First-principles data

Within r2SCAN, Mn₄AuZnN₂ (space group No. 38) is found to have a (V_xx − V_yy)/V_zz at the N site of 0.02.

NbFePt6 (space group P4/mmm) was studied in r2SCAN, where its (V_xx − V_yy)/V_zz at the Fe site equals 0.08.

Within r2SCAN, Ca₈CdTl₂ (space group No. 12) is found to have a (V_xx − V_yy)/V_zz at the Cd site of 0.74 and a (V_xx − V_yy)/V_zz at the Tl site of 0.54.

VNiPt₃ (space group No. 15) was studied in r2SCAN, where its (V_xx − V_yy)/V_zz at the Ni site equals 0.85.

Within r²SCAN+U, CuNiAuO₄ (space group No. 74) is found to have a (V_xx − V_yy)/V_zz at the Cu site of 0.00.

Within r²SCAN+rVV10, NiIr₂Se₅ (space group No. 63) is found to have a (V_xx − V_yy)/V_zz at the Ni site of 0.28, a principal component of the electric field gradient at the iridium site of 10.5 ×10²¹ V/m² and a (V_xx − V_yy)/V_zz at the Ir site of 0.01.

Within r2SCAN, RhPd₂Pt₅ (space group No. 69) is found to have a (V_xx − V_yy)/V_zz at the Rh site of 0.73 and a (V_xx − V_yy)/V_zz at the Pd site of 0.57.

Within r2SCAN, NiIr2Pt (space group Pmm2) is found to have a (V_xx − V_yy)/V_zz at the Ni site of 0.11, a principal component of the electric field gradient at the platinum site of 2.83 ×10²¹ V/m² and a (V_xx − V_yy)/V_zz at the Pt site of 0.89.

Within r2SCAN, LiMgIrO₄ (space group No. 74) is found to have a (V_xx − V_yy)/V_zz at the Li site of 0.04.

Mg2NiAu (space group P4/mmm) was studied in r2SCAN, where its (V_xx − V_yy)/V_zz at the Mg site equals 0.40.

La₂YCu (space group No. 99) was studied in r2SCAN, where its (V_xx − V_yy)/V_zz at the Y site equals 0.00.

MgTaIr₂ (space group No. 47) was studied in r2SCAN, where its (V_xx − V_yy)/V_zz at the Ta site equals 0.12.

ScRhPtAu (space group No. 47) was studied in r2SCAN, where its (V_xx − V_yy)/V_zz at the Rh site equals 0.07.

Within r2SCAN, V4Cr3Ir (space group P4/mmm) is found to have a (V_xx − V_yy)/V_zz at the V site of 0.71, a principal component of the electric field gradient at the iridium site of 3.88 ×10²¹ V/m² and a (V_xx − V_yy)/V_zz at the Ir site of 0.00.

Ca3Mg2Pt3 (space group P63/mcm) was studied in r2SCAN, where its (V_xx − V_yy)/V_zz at the Pt site equals 0.52.

Within r2SCAN, ZnCrIrO₆ (space group No. 102) is found to have a (V_xx − V_yy)/V_zz at the Zn site of 0.53.

Within r²SCAN+rVV10, CsMo3Te3 (space group P63/m) is found to have a (V_xx − V_yy)/V_zz at the Mo site of 0.40.

TaPdAu (space group Imm2) was studied in r2SCAN, where its (V_xx − V_yy)/V_zz at the Ta site equals 0.23 and its (V_xx − V_yy)/V_zz at the Pd site equals 0.33.

NiCo₂IrSe₈ (space group No. 10) was studied in r2SCAN, where its (V_xx − V_yy)/V_zz at the Ni site equals 0.07.

RbLi₃Hg₄Br₁₂ (space group No. 155) was studied in r²SCAN+rVV10, where its (V_xx − V_yy)/V_zz at the Li site equals 0.13.

Within r2SCAN, Mo₂Ni₆Ir (space group No. 69) is found to have a (V_xx − V_yy)/V_zz at the Mo site of 0.15, a principal component of the electric field gradient at the iridium site of -1.72 ×10²¹ V/m² and a (V_xx − V_yy)/V_zz at the Ir site of 0.25.

NbPtGe (space group No. 62) was studied in r2SCAN, where its (V_xx − V_yy)/V_zz at the Ge site equals 0.29.

Ca₂Ni₂Ir (space group No. 15) was studied in r2SCAN, where its (V_xx − V_yy)/V_zz at the Ni site equals 0.17.

Sn5GeSe6 (space group C2/m) was studied in r²SCAN+rVV10, where its (V_xx − V_yy)/V_zz at the Ge site equals 0.18.